DFT results

Ta4Nb3 in I4/mmm by r²SCAN => lowest optical phonon at the zone centre (negative if imaginary) 42.63 cm⁻¹
delta1-MoN by MS2 => density of states within about 0.2 eV of the Fermi level 0.545 states/eV per atom, mean Fermi velocity 6.384 10⁵ m/s
BaCaO2 in P6_3/mmc by LDA => lowest optical phonon at the zone centre (negative if imaginary) 76.58 cm⁻¹
SrCa2Sb2 in P-3m1 by HSE06 => computed band gap 1.76 eV
ScN in P-6m2 by HSE06 => computed band gap 0.96 eV; vs expt.: ScN (Fm-3m): band gap = 0.9 eV
KAlTe2 in I4/mcm by B3PW91 => computed band gap 2.90 eV
Sc4Ga3N7 in R3m by r²SCAN => formation energy -1.30 eV per atom
KICl in P1 by GGA-PBEsol => highest zone-centre vibration of the computed cell 274.9 cm⁻¹, energy of mixing from KCl2 and KI2 in the C2/m structure -20.71 meV/atom